Calculated properties

Calculations on ThMgGe (space group I4/mmm) with DFT-r2SCAN yield a volume of 23.9 Å³ per atom.
Calculations on mercury indium selenide (HgIn$_2$Se$_4$) (space group Pc) with r²SCAN+rVV10, averaged at 300 K yield a mean hole mass of 1.23 mₑ.
With r²SCAN, of the electrons alone, at long wavelengths, we obtain for KZnScSe3 (space group P21/m) a birefringence of 0.483 and a refractive index of 2.346.
With DFT-r2SCAN, we obtain for Th3AlC (space group Pm-3m) a volume of 25.8 Å³ per atom.
Calculations on Mn$_3$SeS$_2$ (space group P6$_3$/mmc) with r²SCAN+rVV10 yield a volume of 17.8 Å³ per atom.
With r²SCAN with independent particles and HSE06's gap, we obtain for Hg$_6$(PF$_6$)Te$_4$F$_3$ (space group I4/m) an electronic permittivity by independent particles of 5.05, a Abbe number of 9.7, a spread of the onset of absorption between polarisations of 0.33 eV and a limiting solar efficiency of a film 500 nm thick of 1.5 %.
Calculations on Sr$_2$PI (space group R$\bar{3}$m) with r²SCAN+rVV10 yield a computed least direct gap of 1.92 eV.
Calculations on KWO$_2$N (space group Pmc2$_1$) with r²SCAN+rVV10 yield a formation energy of -1.79 eV per atom.
With r²SCAN+rVV10, we obtain for Ag$_2$ZnTeI$_2$ (space group P3m1) an electron effective mass of 0.17 electron masses.
Calculations on Sr3As10P4 (space group P21/c) with DFT-HSE06 yield a computed least direct gap of 1.87 eV.
Calculations on ZrPd$_5$H$_3$ (space group P4/mmm) with a learned potential, which relaxed it where DFT didn't yield a volume, as a learned potential alone relaxes it of 11.02 Å³ per atom, a formation energy, as a learned potential alone relaxes it of -0.353 eV per atom and an energy above rivals, as a learned potential alone relaxes it of 95 meV per atom.
With r²SCAN+rVV10, from the optical spectrum, we obtain for KMo$_3$Te$_3$ (space group P6$_3$/m) (wavelength: 633, thickness: 10) a plasma energy of the free electrons of 1.57 eV.